Calculated properties

Crystal & Space group & Case & Method & Remark & Result \\
\hline
neutral Pd atom interacting with a neutral Ba atom in vacuum & - & lowest electronic state found, relative to the separate atoms & scalar-relativistic LDA & not checked against measurements & interatomic potential at 0.35 Å 9309.0 eV; interatomic potential at 0.4 Å 6468.2 eV; interatomic potential at 0.45 Å 4671.1 eV; interatomic potential at 0.5 Å 3449.1 eV; interatomic potential at 0.6 Å 1931.8 eV; interatomic potential at 0.7 Å 1117.7 eV \\
beta-Si3N4 & P63/m & interstitial Ta, charge +2, spin 3/2, about S6 symmetry, nucleus: N with 3 Si at 1.70 to 1.74 Å, 4.47 Å from the atom with the most spin, mean of 6 alike & DD-PBE0 on HSE06 geometries & - & isotropic ¹⁴N hfcc 0.58 MHz; axial part b of the ¹⁴N hyperfine interaction (A∥ = a_iso + 2b) 0.12 MHz; ¹⁴N nuclear quadrupole coupling constant -2.41 MHz; site spin magnetisation (Voronoi-cell integration) 0.004 electrons \\
freestanding (100)-oriented HfO2 thin film 6 cation layers thick, cut from the ferroelectric orthorhombic Pca2_1 phase & - & polar axis c, with 1 × (O replaced by 2 Cl) on each face per 25 Å² cell & r2SCAN+rVV10 & not checked against measurements & projection of the mid-slab polar displacement onto its bulk direction, normalized by the bulk magnitude 104 %; in-plane polar displacement of cations relative to anions at the film centre (magnitude) 0.299 Å; magnitude of the cation off-centring relative to the anions, perpendicular to the surface, at the centre of the film 0.000 Å \\
diamond cubic Si & Fd-3m & Ge on Si's site next to interstitial C, charge +1, spin 1/2, about Cs symmetry, nucleus: Si with 4 Si at 2.34 to 2.36 Å, 3.31 Å from the atom with the most spin, mean of 2 alike & r2SCAN on HSE06 geometries & sensitive to the k-mesh; rough, as it's sensitive to the k-mesh; the isotropic part lacks core polarization & isotropic HFCC of ²⁹Si -28.5 MHz; ²⁹Si anisotropic HFCC A_aniso (A∥ = A_iso + 2A_aniso) -5.20 MHz \\
an O vacancy with added 2 F near the interface of amorphous HfO2 on amorphous InGaZnO4 & - & 2.4 Å into the amorphous InGaZnO4 from interface 1 & r2SCAN meta-GGA & one site in one model; includes a wider rearrangement of the stack; a lower structure may be missing; not checked against measurements & ΔE_pass relative to F2 molecules, EF at mid-gap of a-InGaZnO4 (negative = exothermic) -5.33 eV; passivation reaction energy (negative if exothermic) from 2 HF, releasing H2, Fermi level at mid-gap of amorphous InGaZnO4 0.30 eV \\
Mg at the Σ9 symmetric tilt grain boundary with [1-10] tilt axis and (221) habit plane in fcc Cu & - & substituting for Cu 2.2 Å from the boundary plane, one solute atom per 0.77 nm² & r2SCAN meta-GGA & this method missed its lab check & E_seg vs. substitutional solute in bulk Cu (E_seg < 0: segregation favored) -0.08 eV \\
the reaction IrCl(CO)* → IrCl* + CO* on Si-terminated IrSi(011) (axes b < a < c) & - & - & harmonic transition-state theory on RPBE//rev-vdW-DF2 & - & base-10 logarithm of the forward reaction rate constant in s⁻¹ at 200 °C 3.8; base-10 logarithm of the forward reaction rate constant in s⁻¹ at 300 °C 5.4; base-10 logarithm of the forward reaction rate constant in s⁻¹ at 400 °C 6.5; 300 °C reverse rate constant per site at unit coverages, log10(k/s⁻¹) 11.2 \\
amorphous mixed oxide of indium, gallium and zinc in the atomic proportions 2:2:1 & - & O atom (bonded to 2 In and 1 Zn; 2.28 Å from the defect) at interstitial H (charge -1; as a hydroxyl; nearest metals Ga at 2.3 Å, In at 2.4 Å, In at 2.4 Å, Zn at 2.5 Å and Ga at 2.5 Å) & r2SCAN meta-GGA & not checked against measurements; a learned potential made the glass; it may ionize in a larger cell; metals trap two of the electrons, and in HSE06 such forms are almost never as stable as charge +1; without the cell's charged background, about 0.2 eV higher per unit of positive charge; with the core hole its sign may differ & initial-state chemical shift of the O 1s binding energy from its mean in the defect-free film -0.98 eV; initial-state ΔBE(O 1s) vs. the same atom without the defect -0.10 eV \\
aqueous cleavage of the Si-C bond of Si(OH)3-CH2OH (a cluster model of a low-k film, as made or after a plasma) by acid hydrolysis with H3O⁺ & - & 3 further explicit waters, etchant at 1 mol/L, an alternative to the lowest path found, associative path & r2SCAN-D4/SMD//B3LYP-D4 & this method missed its lab check; probably too high, as the hydronium must stay beside the bond & activation free energy at 25 °C (largest rise from the reactants or any earlier minimum) 186.8 kJ mol⁻¹ \\
CCH2CH2C adsorbed on Ir(111) already carrying 5.8 O adatoms per square nanometre & - & 1.03 nm² cell & r2SCAN+rVV10//rev-vdW-DF2 & the same calculation in rev-vdW-DF2 missed its lab check on clean surfaces & formation energy relative to CH4(g) and H2(g) 3.73 eV; ΔΔE_ads vs. clean surface (positive = weaker binding) 0.81 eV \\
MoSi2 & - & surface step with line direction [001] on the (110) plane, C11b structure, unreconstructed, one layer high, from the vicinal (310) surface with terraces 4.5 Å wide & r2SCAN+rVV10 on rescaled PBEsol geometries & this method missed its lab check & step formation energy E_step per unit cell along the step 1452 meV; step energy per unit length 185.8 meV/Å \\
amorphous ZrO2 & - & reaction Zr-O + H2 → Zr-H + H-O of one molecule with one Zr-O bond, at one 2.02 Å bond picked as typical, with the attacked Zr bonded to 7 O, and the leaving O to 3 Zr at angles of 107° and 145° to the bond & transition-state theory on r2SCAN+rVV10 & not checked against measurements; a learned potential made the glass; other bonds change too; the search is unsure in glasses with a metal; includes the molecule's move from another atom, where it may react more easily; the attacked bond doesn't fully break; no tunnelling or back reaction & log10(k/s⁻¹) at 400 °C, with the molecule already next to the bond 1.9; log10(k/s⁻¹) at 900 °C, with the molecule already next to the bond 6.5 \\
vapor-phase ligand metathesis of NbBr5 with Al(C2H5)3 giving Nb(C2H5)Br4 and Al(C2H5)2Br & - & - & r2SCAN-D4//ωB97X-D3(BJ) & not checked against measurements & ΔrH(298 K) -61.3 kJ mol⁻¹ \\
perovskite-type LaScO3 & - & (001) film at -1% biaxial strain, space group P21/m, pseudocubic axes a ≤ b & DFT (PBEsol) & the same calculation in PBEsol on the r2SCAN+rVV10 structure missed its lab check & a-axis high-frequency permittivity ε∞ 5.14; bb component of the electronic dielectric tensor 4.98; ε∞ (E ∥ c) 5.14 \\
gas-phase dissociation Rh(dmae) → Rh + dmae & - & dmae: 2-dimethylaminoethoxo & PBE0-D3(BJ)//ωB97X-D3(BJ) & not checked against measurements; a ground state's spin is unsure; an atom's spin-orbit lowering may be too small & BDE at 0 K 2.99 eV \\
amorphous Al2O3 with 7.2 OH per 100 Å² of surface & - & reaction O-[C3H9Si]* + HfCl4 → O-HfCl3* + [C3H9Si]Cl at a full inhibitor layer of (dimethylamino)trimethylsilane (bound by SiMe3(NMe2) + H* → SiC3H9* + C2H7N; 2.7 per nm²), 1.11 nm² cell, gas at 10 Pa & transition-state theory on r2SCAN+rVV10 & not checked against measurements; one patch of a glass that a learned potential made; the slab has a lower form; with estimated vibrations & lg(r_net / s⁻¹) per site, competing pathways excluded, T = 150 °C -7.3; lg(r_net / s⁻¹) per site, competing pathways excluded, T = 250 °C -6.2; lg(r_net / s⁻¹) per site, competing pathways excluded, T = 350 °C -5.5 \\
1.56 at.% Tl-substituted Si (Fd-3m, impurity density 7.7×10²⁰ cm⁻³) & - & periodic dopants in charge state q = 0, undoped lattice parameters from r2SCAN, w/o SOC & r2SCAN meta-GGA & not checked against measurements & EF depth below EV (undoped host in the RBA, same hole density p) 0.257 eV; Fermi-level density of states N(EF) for the same number of holes in rigid host bands 4.7e+21 per eV per cm³ \\
low-density non-crystalline InGaZnO4 (mass density 5.53 g/cm³) & - & O atom (neighbours Ga at 1.82 Å (which has 4 O), Zn at 1.94 Å (4 O), Zn at 2.00 Å (4 O), Zn at 2.27 Å (4 O); 2.47 Å from the defect) at interstitial H (charge 0; as H on metal; nearest metals Zn at 1.8 Å, Zn at 1.8 Å, Zn at 2.5 Å, Zn at 2.6 Å and Ga at 2.8 Å) & HSE06 on r2SCAN geometries & a learned potential made the glass; the structure isn't a minimum in HSE06; this form is never the stable one in HSE06 & ¹⁷O isotropic hyperfine coupling constant -31.4 MHz; principal ¹⁷O HFCC (smallest in magnitude) -11.9 MHz; principal ¹⁷O hyperfine coupling constant of intermediate magnitude -12.0 MHz; principal ¹⁷O hyperfine coupling constant of largest magnitude -70.3 MHz \\
H-passivated Ge(100)-2×1 with each dimer atom bonded to one H & - & reaction Ge-H* + SiH2Cl2 → Ge-Cl* + SiH3Cl, 1.28 nm² cell & r2SCAN+rVV10 & - & Ge–Cl separation at the saddle point for the bond that forms 2.73 Å; Si–H separation at the saddle point for the bond that forms 1.54 Å; dTS(Ge–H) of the bond cleaved in the reaction 1.86 Å; dTS(Si–Cl) of the bond cleaved in the reaction 2.47 Å; minimum possible magnitude of the transition state's imaginary frequency 129 cm⁻¹; ZPE(TS) − ZPE(separated reactants) 0.00 eV \\
Al_6/InP(110) (clean surface) & - & lowest form found, unreacted with the surface & rev-vdW-DF2 & the same calculation in r2SCAN+rVV10 missed its lab check; may include a change of the surface itself; rests on an intact structure that is metastable against reacting with the surface; the flat form isn't level & binding energy per atom relative to isolated adatoms (positive = bound) 0.44 eV; reaction energy for cluster(N) → cluster(N−1) + isolated adatom, all adsorbed 0.57 eV; energy per atom relative to the bulk metal 0.46 eV; Eb/n relative to isolated gas-phase atoms (positive = bound) 2.88 eV; energy cost of dividing into two surface-bound clusters with 4 and 2 atoms 0.88 eV; energy cost of dividing into two surface-bound clusters with 3 and 3 atoms 0.77 eV \\
amorphous In-Ga-Zn oxide (In:Ga:Zn = 2:1:1) & - & O atom (bonded to 1 In, 1 Ga and 1 Zn at 1.85 to 2.16 Å), defect-free, quenched sample 2 & HSE06 on r2SCAN geometries & such values missed their lab check; a learned potential made the glass & ¹⁷O C_Q 5.23 MHz \\
Pt in place of one Mo atom in the top plane of the Mo(111) surface & - & - & RPBE on rescaled rev-vdW-DF2 geometries & the same calculation in rev-vdW-DF2 missed its lab check on pure metals & substitutional energy of Pt at the Mo site (μ_Pt and μ_Mo from the pure solids) -1.02 eV; solute segregation energy (zero at the corresponding site 5.2 Å deep, negative where this site is more stable) -1.54 eV \\
metal–ferroelectric–metal stack (P4mm PbZr0.5Ti0.5O3 (001) film, RuO2 (101) electrodes with O termination, short-circuited) & - & 11 cation planes thick, ending in PbO, ordered alloy, rutile RuO2 strained to fit the film, single domain & spin-polarized r2SCAN+rVV10 on geometries relaxed without spin & the same calculation in HSE06 missed its lab check; the electrode is strained by up to 5.5%; an interface reacted & n-type SBH (polarization away from the interface) 1.91 eV; conduction-band offset from the electrode Fermi level (P toward the interface) 1.05 eV; hole barrier Φh at the interface with negative bound polarization charge 0.91 eV; Φp (P pointing toward the interface) 1.77 eV \\
gas-phase dissociative ionization e⁻ + HfCl2(OEt) → HfCl2 + OEt⁺ (rearranged) + 2 e⁻ & - & - & B2GP-PLYP-D3(BJ)//ωB97X-D3(BJ) & not checked against measurements; spin-contaminated & thermodynamic energy threshold E_thr at 0 K 11.67 eV \\
V_O–H complex near the a-Al2O3/a-InGaZnO4 interface & - & 5.1 Å into the amorphous Al2O3 from interface 2 & HISS & one site in one model; one charge is only metastable; the passivant doesn't stay bonded at the defect; includes a wider rearrangement of the stack; its depth differs with its charge; the same calculation in HSE06 missed its lab check & (+3/+2) charge transition level above the a-InGaZnO4 VBM 6.30 eV; (+3/+1) charge transition level above the a-InGaZnO4 VBM 3.84 eV \\
amorphous SiO2 slab with an areal density of 4.1 OH per nm² & - & etch step (*O)SiF3 + H2O(g) → *OH + SiF3(OH)(g) (H2O breaking the last Si-O back bond; once the site has reacted with 2 HF), at a site where one Si atom starts bonded to F at 1.56, F at 1.57, F at 1.57, O at 1.60 Å, 1.45 nm² cell & HSE06-D3(BJ)//r2SCAN+rVV10 & r2SCAN+rVV10 missed its lab check on barriers; one patch of a glass that a learned potential made; one site of one small amorphous model; the surface is metastable, as it has a lower form & activation energy from the adsorbed state 1.16 eV; relative energy of the transition state, with the separated reactants as zero 0.66 eV; energy barrier of the back reaction from the adsorbed products 1.00 eV \\
gas-phase dissociation AlCl2(Me-amd)⁺ → AlCl(Me-amd)⁺ + Cl & - & Me-amd: N,N'-dimethylacetamidinato & ωB97M-V//ωB97X-D3(BJ) & not checked against measurements & E_diss at 0 K 2.53 eV \\
clean TiN(100) slab & - & surface Ti atom (bonded to 5 N, and to 2 C of the adsorbate; 0.1 Å below the adsorbate-free surface's top heavy atom) beside intact adsorbed benzaldehyde, coverage 0.86 per nm² & r2SCAN ΔSCF on r2SCAN+rVV10 geometries & its lab check passed, but had no case like this & Ti 2p3/2 chemical shift referenced to the substrate's own Ti 2p3/2 line 0.19 eV; Ti 2p3/2 BE shift from the substrate line (initial-state part only) 0.25 eV; final-state term of ΔEB(Ti 2p3/2) relative to the substrate peak -0.06 eV \\
4H-SiC(0001), with one H on each top Si atom, after adsorbing 3.1 HF per nm² & - & removal of one surface atom as SiF(g), 0.98 nm² cell & r2SCAN+rVV10 & not checked against measurements; a rebuilt layer, which a real surface needn't reach; an upper bound; on the hexagonally stacked one of this polytype's two terraces & energy cost of removal at the easiest site found, with any ligands abstracted from the surface 9.30 eV \\
gaseous isocyanic acid (HNCO) & - & O atom (bonded to C), isolated molecule & r2SCAN+rVV10 & - & O-C bond distance 1.16 Å \\
the gas-phase reaction ZrCl4 + HF → ZrFCl3 + HCl & - & - & PBE0-D3(BJ) & - & absolute value of the TS imaginary frequency 467 cm⁻¹; interatomic distance between fluorine and hydrogen in the transition state, for the bond that breaks 1.205 Å; interatomic distance between zirconium and chlorine in the transition state, for the bond that breaks 2.661 Å; length of the incipient Cl-H bond at the first-order saddle point 1.496 Å; length of the incipient Zr-F bond at the first-order saddle point 2.089 Å \\
amorphous mixed oxide of indium, gallium and zinc in the atomic proportions 3:1:1 & - & O atom (bonded to 1 In, 1 Ga and 2 Zn at 1.91 to 2.32 Å), defect-free, quenched sample 2 & r2SCAN with semicore states & such values missed their lab check; a learned potential made the glass & ¹⁷O C_Q -2.94 MHz \\